| formula | space group | system | theory | remark | result |
|---|---|---|---|---|---|
| reaction Ni(CH2CHCH2)(Cp)* + H* → Ni(Cp)* + CH3CHCH2* on Si-terminated NiSi2(111) | - | - | RPBE//rev-vdW-DF2 | only an estimate, as no saddle converged | activation barrier from the separately adsorbed reactants 1.34 eV |
| bare Ru(0001) | - | Al atom (bonded to O and 2 C, and to 3 Ru of the surface) of intact adsorbed AlMe2(OiPr), coverage 0.99 per nm² | RPBE ΔSCF on r2SCAN+rVV10 geometries | not checked against measurements; at best metastable, as a reacted form is lower | core-level Al 2p3/2 binding-energy shift (relative to Al bonded to O and 2 C in gaseous AlMe2(OiPr), after adding the adsorbate-free surface's work function) -1.62 eV |
| Nb | Im-3m | free-standing 1.17 nm thick (110) film, 5 atomic layers | RPBE on rescaled r2SCAN geometries | not checked against measurements | excess energy over the bulk crystal (0 K) 0.379 eV/atom; excess energy per nominal surface area (0 K) 1.92 J/m² |
| H-terminated Si(111) (one H per top-layer Si atom) | - | surface Si atom (bonded to 3 Si, and to Hf of the adsorbate; 0.2 Å above the adsorbate-free surface's top heavy atom) beside the adsorbed product of the step Si-H* + Hf(NEtMe)4 → Si-Hf(NEtMe)3* + HNEtMe, 0.87 nm⁻² coverage | PBEsol ΔSCF on r2SCAN+rVV10 geometries | its lab check passed, but had no case like this; the product may have lower forms | core-level Si 2p3/2 binding energy (from the vacuum level of the adsorbate-free surface, calibrated to one measured line) 103.79 eV; core-level Si 2p3/2 binding-energy shift (relative to the substrate's own line) -0.34 eV |
| Ge DB with Ge_2O backbonding near the HfO2/Ge(001) interface | - | 0.3 Å from the bottom HfO2/Ge(001) interface (interface 2), on the Ge side | r2SCAN | one site in one model; shallow levels aren't counted | stable charge across the gap of Ge -1 e |
| F adsorbed on clean cubic TaN(100), coverage 5.2 nm⁻² | - | A = 0.77 nm² per surface cell | r2SCAN+rVV10 | r2SCAN+rVV10's magnetism here may be an artefact; the starting surface has a lower form | number of broken back bonds in the cell 0.0 |
| gas-phase reaction PH2(tBu) + NH3 → PH(tBu)(NH2) + H2 | - | - | transition-state theory on PBE0-D3(BJ) | not checked against measurements; the barrier from the reactants' complex may be much higher | log10 of the rate per molecule in s⁻¹ under 100 Pa of the co-reactant (200 °C) -23.7; log10 of the rate per molecule in s⁻¹ under 100 Pa of the co-reactant (300 °C) -19.2; log10 of the rate per molecule in s⁻¹ under 100 Pa of the co-reactant (400 °C) -16.0 |
| monoclinic (P21/c) ZrO2 with Mg on 3.12% of the cation sites and compensating vacancies on 1.56% of the O sites | - | clamped to the polar phase's (001) plane at -1% biaxial strain, in its own lowest orientation, one quasi-random Zr31MgO63 cell | r2SCAN+rVV10 | - | effective coordination number of Mg 5.7; mean bond length of Mg 2.101 Å; effective coordination number of Zr 6.6; mean bond length of Zr 2.128 Å; effective coordination number of O 3.4; mean bond length of O 2.128 Å |
| the third transition state in the aqueous cleavage of the Ti-O bond of Ti(OH)3-OTi(OH)3 (a cluster model of TiO2) by HF2⁻ with NH4⁺ | - | 3 further explicit waters, etchant at 1 mol/L, its parts already together, a path on which the metal first binds the new group; at this point: Ti-O breaks | B3LYP-D4/C-PCM | - | Ti-O distance (bond to the leaving group) 3.247 Å; magnitude of the imaginary frequency 63 cm-1 |
| free-standing ZrO2 slab (parent phase: polar orthorhombic Pca21, orientation: (010), cation layers: 6) | - | polar direction c, strained +1.5% along both in-plane directions, no surface passivation | r2SCAN+rVV10 | not checked against measurements; it may have no barrier to the lower form; only metastable | surface stress along the cell's 5.16 Å edge (positive if tensile) -2.55 N/m; surface stress perpendicular to the cell's 5.16 Å edge (positive if tensile) 1.03 N/m; magnitude of the shear surface stress along the cell's 5.16 Å edge 0.01 N/m |
| gas-phase dissociation ZrCl3(NHtBu)⁺ → ZrCl3⁺ + NHtBu | - | - | ωB97M-V//ωB97X-D3(BJ) | not checked against measurements | dissociation energy at 0 K 3.27 eV |
| amorphous Ga2O3 | - | O atom (bonded to 3 Ga; 3.62 Å from the defect) at an O vacancy (charge 0; the missing O was bonded to 3 Ga; nearest metals Ga at 1.6 Å, Ga at 1.6 Å, Ga at 3.0 Å, Ga at 3.1 Å and Ga at 3.8 Å) | LAK on r2SCAN geometries | such values missed their lab check; a learned potential made the glass | quadrupole coupling C_Q of ¹⁷O 3.81 MHz |
| Rh atom occupying an Ru site in amorphous Ru50Ti50 | - | unweighted average over sites | PBEsol on r2SCAN geometries | not checked against measurements; a learned potential made the glass; sites were chosen for an easy hop of the host's atom | binding energy to a neighbouring Ru vacancy (positive if they attract) 0.06 eV; barrier to hop into a neighbouring Ru vacancy 0.52 eV |
| an isolated pair of neutral Mg and Ta atoms | - | lowest electronic state found, positive if the Ta end is positive | scalar-relativistic r2SCAN | - | dipole moment (0.6 Å apart) 2.66 D; dipole moment (0.7 Å apart) 1.99 D; dipole moment (0.8 Å apart) 2.16 D; dipole moment (0.9 Å apart) 2.03 D; dipole moment (1 Å apart) 1.00 D; dipole moment (1.1 Å apart) 1.68 D |
| decomposition of adsorbed BOC(CH3)(CHC(CH3)(O)) to adsorbed acetylacetonate and adsorbed atomic boron on the (111) surface of iridium | - | acac: acetylacetonate | optB88-vdW//rev-vdW-DF2 | not checked against measurements | reaction energy (each species adsorbed separately) 0.97 eV |
| the gas-phase dissociative ionization e⁻ + SeCl3 → SeCl2⁺ + Cl + 2 e⁻ | - | - | ωB97M-V//ωB97X-D3(BJ) | not checked against measurements | thermochemical threshold energy at 0 K 10.25 eV |
| Al6Re | Cmcm, no. 63 | Re self-interstitial (Re_i), Re–Al mixed dumbbell at Al-site, minimum-energy form found | r2SCAN | - | relaxation volume (112-site supercell) 9.6 Å³ |
| amorphous Si3N4 with 4.3 NH2 and 4.3 NH per nm² | - | reaction [C5HF6O2]* + Mo(CO)6 → [C5HF6O2]Mo(CO)5* + CO at a full inhibitor layer of hexafluoroacetylacetone (enol) (bound by Hhfac + NH2* → C5HO2F6* + NH3; 1.7 per nm²), 1.16 nm² cell, gas at 10 Pa | transition-state theory on rev-vdW-DF2//r2SCAN+rVV10 | not checked against measurements; its edge-sharing tetrahedra may be unusually reactive; one patch of a glass that a learned potential made; the slab has a lower form; with estimated vibrations | log10 of the net rate per site in s⁻¹, ignoring competing reactions (150 °C) -16.9; log10 of the net rate per site in s⁻¹, ignoring competing reactions (250 °C) -13.8; log10 of the net rate per site in s⁻¹, ignoring competing reactions (350 °C) -11.6 |
| nickel substituted for silicon at the (110) twin boundary in MnP-structured NiSi | - | 1 antisite/0.68 nm² | RPBE | not checked against measurements | segregation energy from a substitutional site in bulk NiSi (negative if bound) (most stable site) -0.93 eV |
| ionizing electron–GeF2(OH)2 collision in the gas phase that yields the GeF2(OH) cation, a neutral OH fragment and 2 free electrons | - | - | r2SCAN-D4//ωB97X-D3(BJ) | not checked against measurements | thermochemical threshold energy at 0 K 13.55 eV |
| a-InGaZnO4 | - | O atom (bonded to 2 Ga and 1 Zn; 1.77 Å from the defect) at interstitial H (charge -1; as a hydroxyl; nearest metals Ga at 2.5 Å, Ga at 2.7 Å, In at 2.8 Å, Ga at 3.2 Å and Zn at 3.2 Å) | r2SCAN | such values missed their lab check; a learned potential made the glass; it may ionize in a larger cell; metals trap two of the electrons, and in HSE06 such forms are almost never as stable as charge +1; includes a lasting rearrangement of the glass | quadrupole coupling C_Q of ¹⁷O 3.20 MHz; field-gradient asymmetry η 0.73 |
| rhombohedral InGaZnO4 (R3m) with Sc substituting for 25% of the Zn (3.1×10²¹ dopants per cm³) | - | host crystal with unmixed Ga and Zn layers at its undoped r2SCAN lattice constants, regularly spaced neutral dopants, without spin-orbit effects | HSE06 on r2SCAN geometries | not checked against measurements | shift of the conduction band edge on doping (aligned at the host's cores) -0.249 eV; spectral weight kept by the conduction band edge 98 %; share of the conduction band edge on Sc 1.6 % |
| bare Cu(111) | - | reaction HfCp(NMe2)3 → C11H22HfN3* + H* (by C-H scission; HfCp(NMe2)3 = (cyclopentadienyl)tris(dimethylamido)hafnium) at a full inhibitor layer of pivalic acid (bound by tBuCOOH → C5H9O2* + ½ H2; 3.4 per nm²), 1.48 nm² cell | r2SCAN+rVV10 | an unconfirmed saddle; the inhibitors move aside, over an unknown barrier | reacting C-H distance at the transition state 1.87 Å; reacting H-Cu distance at the transition state 1.63 Å; reacting C-Cu distance at the transition state 3.35 Å |
| Zn + Se system (two neutral atoms in free space) | - | lowest electronic state obtained, classical binary collision, repulsive part of the potential only, energy in the centre-of-mass frame | scalar-relativistic LDA | not checked against measurements | momentum-transfer cross section (at 100 eV) 3.63 Å²; momentum-transfer cross section (at 300 eV) 2.33 Å²; momentum-transfer cross section (at 1000 eV) 1.32 Å²; momentum-transfer cross section (at 3000 eV) 0.677 Å² |
| (101) face of low cristobalite (SiO2), initially with 4.9 surface F atoms/nm², following HF uptake of 1.2 molecules/nm² | - | removal of one surface atom as H2O(g), A = 1.63 nm² per surface cell | HSE06//r2SCAN+rVV10 | not checked against measurements; a rebuilt layer, which a real surface needn't reach; an upper bound | removal energy (at the easiest site found, with any ligands taken from the surface) -0.03 eV |
| antipolar orthorhombic (Pbca) Hf0.5Zr0.5O2 doped with 3.12 cat.% Ca, charge-compensated by oxygen vacancies on 1.56% of the O sites | - | epitaxially strained to the (111) plane of the polar phase at -3% biaxial strain, in its own lowest-energy orientation, single Zr16Hf15CaO63 SQS | HSE06 on r2SCAN+rVV10 geometries | not checked against measurements | highest filled level relative to the polar Pca21 film's (aligned at the anions) -0.14 eV; lowest empty level relative to the polar Pca21 film's (aligned at the anions) 0.13 eV |
| SiCl2OCH(CH3)2 on the Si/Ti-terminated C54 TiSi2(131) surface (a < b < c setting) | - | - | rev-vdW-DF2 | some starts fell apart, so it may be short-lived | shortest bond from adsorbate O to surface Ti 2.09 Å; shortest bond from adsorbate Si to surface Ti 2.56 Å; shortest bond from adsorbate Cl to surface Ti 2.53 Å; longest C-C bond length within the adsorbate 1.52 Å; C-O bond length within the adsorbate 1.49 Å; O-Si bond length within the adsorbate 1.74 Å |
| clean TiN(100) surface | - | reaction [C2H3O2]* + MoCp2H2 → H* + [C2H3O2]MoH(C5H5)2* (MoCp2H2 = bis(cyclopentadienyl)dihydridomolybdenum) at a full inhibitor layer of acetic acid (bound by AcOH → C2H3O2* + ½ H2; 5.6 per nm²), less one molecule per cell,, slab cell with a surface area of 1.78 nm² | optB88-vdW//r2SCAN+rVV10 | not checked against measurements; a spectator ligand has slipped on or left its metal | reaction energy (from the separated reactants to the adsorbed products) 1.23 eV |
| reaction SiH3SiH* → SiH3* + SiH* on Ni-terminated δ-Ni2Si(100) (axes b < a < c) | - | - | rev-vdW-DF2 | not checked against measurements | reaction energy (each species adsorbed separately) -0.47 eV |
| nitrogen incorporated in place of oxygen in an amorphous In-Ga-O network (In-to-Ga ratio of 2 to 1) | - | oxygen position formerly bound to one gallium (1.85 Å) and two indium atoms (2.07, 2.11 Å) | HSE06 | a learned potential made the glass; not checked against measurements, and a related check on crystals missed; the RPA puts such levels lower in energy; one site in one model; may include the glass's own relaxation | transition level below conduction band (+1/-1) 0.85 eV |
| O at the Σ7 (321)[-111] symmetric tilt grain boundary in bcc W | - | interstitial, 1.06 solute atoms per nm² | LAK + Landauer transport | the same calculation in r2SCAN missed its lab check on pure metals' clean boundaries; may not be converged | specific resistance added to the clean boundary's 0.14 fΩ m²; specific resistance 1.51 fΩ m²; mean electron reflection probability 52.3 %; Landauer conductance per area 0.3463 ×10¹⁵ S/m² |
| amorphous GaZnO_x (Ga/Zn = 1/5) | - | O atom (bonded to 1 Ga and 2 Zn; 3.83 Å from the defect) at interstitial H (charge -1; as a hydroxyl; nearest metals Zn at 2.4 Å, Zn at 2.4 Å, Zn at 2.4 Å, Ga at 2.9 Å and Zn at 2.9 Å) | r2SCAN | such values missed their lab check; a learned potential made the glass; metals trap two of the electrons, and in HSE06 such forms are almost never as stable as charge +1 | quadrupole coupling C_Q of ¹⁷O 3.98 MHz; field-gradient asymmetry η 0.83 |